Simulation summary

formula; symmetry; functional; result
orthorhombic La3YBi2Sb2; No. 65; r²SCAN; mean Bi–neighbor distance (6 nearest neighbors) 3.263 Å
orthorhombic Ba2Pd4As2BiSb; No. 63; r²SCAN; mean Bi–neighbor distance (6 nearest neighbors) 2.870 Å
monoclinic La6As2SbBiP2; No. 12; r²SCAN; "mean Bi–neighbor distance (6 nearest neighbors) 3.204 Å; mean P–neighbor distance (6 nearest neighbors) 3.109 Å"
monoclinic Bi7SbP6Se2; No. 8; PBEsol; "mean Bi–neighbor distance (6 nearest neighbors) 2.948 Å; mean Sb–neighbor distance (6 nearest neighbors) 2.921 Å"